DFT results

hydroxylated hexagonal La2O3(0001) (10.0 OH/nm²), reaction MoO2Cl2 → MoO2Cl* + Cl* at a full inhibitor layer of butanethiol (bound by BuSH + OH* → C4H9S* + H2O; 5.8 per nm²), less one molecule per cell,, 1.20 nm² cell, gas at 10 Pa / transition-state theory on r2SCAN+rVV10 (remark: not checked against measurements; from a constrained structure, not a true saddle; the slab has a lower form; the surface has many forms, and lower ones may exist; the top may be a constrained point on the way into the layer; the top of the way in, as none of the reaction's own was located; with estimated vibrations) / log₁₀ of the Arrhenius prefactor for the surface reaction starting from the adsorbed state, in s⁻¹, at 400 °C: 12.2 / decadic logarithm of the rate coefficient in s⁻¹ for reaction out of the adsorbed state at 400 °C: 10.7